gaseous ZrMeCl3 (name: trichloro(methyl)zirconium) was studied in G0W0@ωB97X-D3(BJ)//ωB97X-D3(BJ) (remark: not checked against measurements), where its BE of occupied level 1 (levels counted from the highest, degeneracies grouped) equals 10.7 eV, its BE of occupied level 2 (levels counted from the highest, degeneracies grouped) equals 11.9 eV, its BE of occupied level 3 (levels counted from the highest, degeneracies grouped) equals 12.2 eV, its BE of occupied level 4 (levels counted from the highest, degeneracies grouped) equals 12.6 eV, its BE of occupied level 5 (levels counted from the highest, degeneracies grouped) equals 13.3 eV and its BE of occupied level 6 (levels counted from the highest, degeneracies grouped) equals 13.5 eV.
Within G0W0@ωB97X-D3(BJ)//ωB97X-D3(BJ), gaseous AlMe(NCO) (name: (isocyanato)(methyl)aluminium) (remark: not checked against measurements) is found to have a BE of occupied level 1 (levels counted from the highest, degeneracies grouped) of 8.1 eV, a BE of occupied level 2 (levels counted from the highest, degeneracies grouped) of 11.3 eV, a BE of occupied level 3 (levels counted from the highest, degeneracies grouped) of 11.5 eV, a BE of occupied level 4 (levels counted from the highest, degeneracies grouped) of 12.2 eV, a BE of occupied level 5 (levels counted from the highest, degeneracies grouped) of 14.4 eV and a BE of occupied level 6 (levels counted from the highest, degeneracies grouped) of 15.7 eV.